DFT results

Within PET-OMat-S (machine-learned potential), a neutral Ga-on-Ge antisite in LaRh2GaGe (I4mm) (25-atom cell, from the pure elements) is found to have a formation energy of 0.26 eV.
A neutral Y vacancy (next to 3 S and 3 Se) in Y8PSe4S3 (R-3m) (32-atom cell, from the pure elements) was studied in MACE-MPA-0 (machine-learned potential), where its formation energy equals 1.17 eV.